First-principles data

- Hf6VAs2 in P-62m, hexagonal: r2SCAN meta-GGA a-axis lattice constant 7.363 Å, c 3.682 Å, density ρ 12.22 g cm⁻³, avg. NN distance rNN 2.745 Å, closest atom–atom distance 2.602 Å
- Cu3AsSe4 in I-42m, I substituting for Se, 1 in 16: r2SCAN meta-GGA a-axis lattice constant 5.572 Å, c 11.28 Å, average distance from the dopant site to its 4 nearest neighbors 2.745 Å, relative change in volume per atom 2.165 %
- SnSi5 in P3m1, trigonal: r2SCAN meta-GGA a-axis lattice constant 3.956 Å, c 19.73 Å
- 9R-BaRuO3, Bi atom occupying a Ba lattice site (site 2 of 2), 1 out of 6: r2SCAN meta-GGA a-axis lattice constant 5.758 Å, c 21.58 Å, average distance from the dopant site to its 12 nearest neighbors 2.878 Å, relative change in volume per atom 0.559 %
- rock-salt PbS, Au atom occupying a Pb lattice site, 1 out of 16: r2SCAN meta-GGA a-axis lattice constant 5.972 Å, average distance from the dopant site to its 6 nearest neighbors 3.012 Å, relative change in volume per atom -0.096 %
- InGa3Al4As8 in Pm, monoclinic: r2SCAN meta-GGA a-axis lattice constant 6.989 Å, unit-cell parameter b 4.039 Å, c 13.31 Å
- Ag2CuSnS4 in I-4, tetragonal, As atom occupying a S lattice site, As doping level: 25%: r2SCAN meta-GGA a-axis lattice constant 5.670 Å, c 11.30 Å, average distance from the dopant site to its 4 nearest neighbors 2.507 Å, relative change in volume per atom 2.222 %
- Mg2Pt9Ag in P4/mmm, tetragonal, Sn atom occupying a Mg lattice site, 1 out of 8: r2SCAN meta-GGA a-axis lattice constant 3.947 Å, c 11.87 Å, average distance from the dopant site to its 12 nearest neighbors 2.808 Å, relative change in volume per atom 0.633 %
- CdSe in Fm-3m, Bi substituting for Cd, 1 in 16: DFT (PBEsol) a-axis lattice constant 5.657 Å, average distance from the dopant site to its 6 nearest neighbors 2.879 Å, relative change in volume per atom 1.559 %
- MgHfPtZn in F-43m, cubic: r2SCAN meta-GGA a-axis lattice constant 6.463 Å, density ρ 11.40 g cm⁻³, avg. NN distance rNN 2.799 Å, closest atom–atom distance 2.799 Å
- Sc3Zn4Si2 in P31m, trigonal, Ga atom occupying a Si lattice site, 1 out of 6: r2SCAN meta-GGA a-axis lattice constant 6.481 Å, c 4.086 Å, average distance from the dopant site to its 9 nearest neighbors 2.717 Å, relative change in volume per atom 0.628 %
- Ga5Al2As7 in Imm2, orthorhombic, Ge atom occupying a Ga lattice site (site 3 of 3), 1 out of 10: r2SCAN meta-GGA a-axis lattice constant 4.034 Å, unit-cell parameter b 28.18 Å, c 5.677 Å, average distance from the dopant site to its 4 nearest neighbors 2.518 Å, relative change in volume per atom 1.131 %
- PtIn2 in Fm-3m, Hf substituting for In, 1 in 16: r2SCAN meta-GGA a-axis lattice constant 6.409 Å, average distance from the dopant site to its 4 nearest neighbors 2.687 Å, relative change in volume per atom 0.243 %
- D03 Fe3Ga, Zr atom occupying a Fe lattice site (next to 8 Fe), 1 out of 24: r2SCAN meta-GGA a-axis lattice constant 5.849 Å, average distance from the dopant site to its 8 nearest neighbors 2.612 Å, relative change in volume per atom 2.852 %
- antiperovskite Ca3SnO, Lu atom occupying a Ca lattice site, 1 out of 21: r2SCAN meta-GGA a-axis lattice constant 4.807 Å, average distance from the dopant site to its 2 nearest neighbors 2.268 Å, relative change in volume per atom -0.653 %
- MnFe8Pt3 in Cmmm, orthorhombic: DFT (PBEsol) (remark: not the ground state) a-axis lattice constant 5.137 Å, unit-cell parameter b 15.44 Å, c 3.778 Å
- Co2PtAl4 in C2/m, monoclinic: r2SCAN meta-GGA a-axis lattice constant 7.074 Å, unit-cell parameter b 4.078 Å, c 6.929 Å, density ρ 7.436 g cm⁻³, avg. NN distance rNN 2.426 Å, average distance from Co to its 11 nearest neighbors 2.579 Å
- ZrNbCAs in P-3m1: r2SCAN meta-GGA a-axis lattice constant 3.396 Å, c 12.28 Å, density ρ 7.342 g cm⁻³, avg. NN distance rNN 2.387 Å, closest atom–atom distance 2.257 Å
- V6MnRu in Amm2, orthorhombic: r2SCAN meta-GGA a-axis lattice constant 4.168 Å, unit-cell parameter b 5.917 Å, c 8.279 Å
- NaMg2AlS4 in I-42m, tetragonal: DFT (PBEsol) a-axis lattice constant 6.019 Å, c 9.904 Å, density ρ 2.099 g cm⁻³, avg. NN distance rNN 2.362 Å, average distance from S to its 4 nearest neighbors 2.471 Å
- SrY2Sn9 in P4/mmm, tetragonal: r2SCAN meta-GGA a-axis lattice constant 4.798 Å, c 13.94 Å
- NaLiZnTe2 in P3m1, trigonal, Hg atom occupying a Na lattice site, 1 out of 9: r2SCAN meta-GGA a-axis lattice constant 4.464 Å, c 7.627 Å, average distance from the dopant site to its 9 nearest neighbors 3.384 Å, relative change in volume per atom 0.277 %
- MnRh3Pt in P2_1/m, monoclinic: DFT (PBEsol) (remark: not the ground state) a-axis lattice constant 5.933 Å, unit-cell parameter b 3.800 Å, c 6.014 Å, density ρ 13.69 g cm⁻³, avg. NN distance rNN 2.599 Å, conventional unit-cell parameter β 90.83 deg
- B1 ZrC, Mn atom occupying a Zr lattice site, 1 out of 16: r2SCAN meta-GGA a-axis lattice constant 4.687 Å, average distance from the dopant site to its 6 nearest neighbors 2.298 Å, relative change in volume per atom -1.562 %
- ScPt6In in P4/mmm: r2SCAN meta-GGA a-axis lattice constant 4.005 Å, c 7.990 Å, density ρ 17.23 g cm⁻³, avg. NN distance rNN 2.812 Å, average distance from Pt to its 12 nearest neighbors 2.830 Å
- Sr3Ga2P4 in C2/c, monoclinic, Ge atom occupying a Ga lattice site, 1 out of 8: r2SCAN meta-GGA a-axis lattice constant 13.21 Å, unit-cell parameter b 10.27 Å, c 6.643 Å, average distance from the dopant site to its 4 nearest neighbors 2.449 Å, relative change in volume per atom 0.292 %
- Na2GeO3 in Cm, monoclinic: r2SCAN meta-GGA a-axis lattice constant 6.210 Å, unit-cell parameter b 10.85 Å, c 4.879 Å
- KZrSe2F in P2_1/m, monoclinic, S atom occupying a Se lattice site (5-fold site), 1 out of 16: r2SCAN meta-GGA a-axis lattice constant 7.648 Å, unit-cell parameter b 3.874 Å, c 8.999 Å, average distance from the dopant site to its 2 nearest neighbors 2.510 Å, relative change in volume per atom -0.602 %
- CaMgPd2Si2 in P-3m1, trigonal, Zn atom occupying a Pd lattice site, 1 out of 18: r2SCAN meta-GGA a-axis lattice constant 4.250 Å, c 6.968 Å, average distance from the dopant site to its 7 nearest neighbors 2.709 Å, relative change in volume per atom -0.032 %
- La3Pd4Ge4 in C2/m, monoclinic, Ga atom occupying a Ge lattice site (5-fold site), 1 out of 12: DFT (PBEsol) a-axis lattice constant 5.991 Å, unit-cell parameter b 25.18 Å, c 4.144 Å, average distance from the dopant site to its 5 nearest neighbors 2.530 Å, relative change in volume per atom 0.068 %
- CaCo2B2N in I4/mmm, tetragonal: r2SCAN meta-GGA a-axis lattice constant 3.445 Å, c 10.41 Å, density ρ 5.204 g cm⁻³, avg. NN distance rNN 1.819 Å, closest atom–atom distance 1.440 Å
- BaSrGa4O8 in P-31m, trigonal: r2SCAN meta-GGA a-axis lattice constant 5.382 Å, c 8.128 Å